Simulation summary

Q: What does the removal of an element (r²SCAN+U, with a rival that only a learned potential relaxed), in part estimated by learned potentials give for Li2Mn2S3O12 (Cm) (element: Li)?
A: The energy above the convex hull of competing phases for the host emptied of all lithium is 54 meV atom⁻¹ and the energy above the convex hull with all lithium removed is 54 meV atom⁻¹.